With DFT-PBE, we obtain for substitutional As on the Ge site (AsGe) (site 1 of 5) in C1 Ge5 Si6 (space group P3m1, #156) (substituted fraction x = 1/15) a substitution energy of 0.3 eV.
Calculations on a neutral Si vacancy (VSi) (site 5 of 5) in C3 Ge2 Si5 (space group Cm, #8) (30 atoms per supercell, pure elements as reference) with PET-OMat-S (machine-learned potential) yield a defect formation energy of -0.1 eV.
Calculations on a nanosheet of ordered Mo0.75W0.25Te2 with revPBE yield a work function of 4.3 eV.
Calculations on a neutral Pb-on-Ti antisite defect (PbTi) (site 2 of 2) in Ga1 Pb1 Ti6 (space group P-6m2, #187) (24-atom supercell) with DFT-r2SCAN yield a density of states within about 0.4 eV of the Fermi level of 1.046 states/eV per atom.